Computed values

We ran r2SCAN on the jump of one host Si atom into a neighboring Si vacancy in Mo1 Si2 (space group I4/mmm) (2.63 Å hop along (-0.5, -0.5, -0.17) in fractional coordinates) (remark: not checked against measurements) and found that its energy barrier is 0.57 eV.

We ran ωB97X-D3(BJ) on gaseous TaMe2 (name: dimethyltantalum) and found that its Hirshfeld charge on the Ta atom is 0.32 e, its Hirshfeld charge on each methyl ligand is -0.16 e, its Hirshfeld spin population on the Ta atom is 0.97 and its Hirshfeld spin population on each methyl ligand is 0.02.

When an isolated neutral Li–F atom pair (lowest state identified, atoms colliding head-on, vs. initial relative kinetic energy) is calculated with scalar-relativistic CCSD(T) (remark: not checked against measurements), the distance of closest approach (at 1 eV) is 1.026 Å, the distance of closest approach (at 3 eV) is 0.984 Å, the distance of closest approach (at 10 eV) is 0.881 Å, the distance of closest approach (at 30 eV) is 0.720 Å, the distance of closest approach (at 100 eV) is 0.4594 Å and the distance of closest approach (at 300 eV) is 0.2936 Å.

When Ir3Zr surface alloy on Ir(111), confined to the top layer is calculated with r²SCAN+rVV10 (remark: the added element's arrangement is assumed), the work function is 4.8 eV.

When the reaction MoH(NH3)Cp2* → MoHCp2* + NH3* on Mo/N-terminated β-Mo2N(001) is calculated with harmonic transition-state theory on RPBE//rev-vdW-DF2 (remark: the program warned about an electronic state), the log10 of the backward rate constant in s⁻¹ (300 °C, per site at unit coverages) is 1.5.

We ran r²SCAN+rVV10 on rescaled rev-vdW-DF2 geometries on substitutional Zn at the Mo site 1.5 Å below the Si-terminated Mo3Si(110) surface (off-site relaxation of Zn) (remark: the same calculation in rev-vdW-DF2 missed its lab check on pure metals) and found that its substitution energy (Zn taken from solid Zn, Mo returned to solid Mo) is 1.09 eV and its segregation energy (from the like site 4.1 Å deep, negative if this site is favored) is -0.63 eV.

When randomly placed Ti atoms on Al sites in Al1 Ti1 (space group P4/mmm) (2.9 defects per 100 lattice sites, i.e. 6% of the Al sublattice) is calculated with LDA on PBEsol geometries, the density of states at the Fermi level is 0.95 states/(eV atom).

When the gas-phase reaction SiH3(NH2) → SiH2(NH2) + H is calculated with a collision-limit estimate on r²SCAN-D4//PBE0-D3(BJ) (remark: not checked against measurements), the log10 of an upper bound on the high-pressure rate constant in s⁻¹ (200 °C) is -22.9, the log10 of an upper bound on the high-pressure rate constant in s⁻¹ (300 °C) is -16.0 and the log10 of an upper bound on the high-pressure rate constant in s⁻¹ (400 °C) is -11.1.

When an O atom (bonded to 2 In and 2 Ga at 1.92 to 2.39 Å) in amorphous mixed oxide of indium, gallium and zinc in the atomic proportions 4:2:3 (quenched, defect-free, sample ID 4) is calculated with HSE06 on r²SCAN geometries (remark: such values missed their lab check; a learned potential made the glass), the quadrupole coupling C_Q of ¹⁷O is 2.46 MHz.

When CH3C(CH2)N on Ni(111) is calculated with rev-vdW-DF2, the net Bader charge on the adsorbate is -0.64 e, the work function change on adsorption (one adsorbate per 0.85 nm²) is -0.77 eV and the highest harmonic wavenumber of the adsorbate is 3027 cm-1.

We ran r²SCAN + Landauer transport on H at the Σ3 (111)[1-10] symmetric tilt grain boundary in bcc Mo (interstitial segregant, 2.91 atoms/nm² of boundary) (remark: this method missed its lab check on pure metals' clean boundaries) and found that its specific resistance added to the clean boundary's is 0.082 fΩ m², its specific resistance is 0.865 fΩ m², its mean electron reflection probability is 51.2 % and its Landauer conductance per area is 0.5912 ×10¹⁵ S/m².

When the reaction SiH2* → Si* + H2(g) (elimination from an adsorbed fragment; the group's H leaves with one of its own H atoms) bridging neighbouring atoms of two dimers in one row (Si and Si) on otherwise unpassivated Si(001)-(2×1) (2.36 nm² surface cell) is calculated with rev-vdW-DF2//r²SCAN+rVV10 (remark: not checked against measurements; the reference surface relaxed to a lower form), the reaction energy (to the separated products) is 1.09 eV, the reaction energy (to the adsorbed products, before desorption) is 1.06 eV and the desorption energy of the gaseous product is 0.02 eV.